Calculated properties

intermetallic Hg₃Cu₇ (space group C2/m, no. 12), -1.5% uniaxial strain along [001] by PBEsol (remark: doubtful) → strain energy per atom 1.429 meV atom⁻¹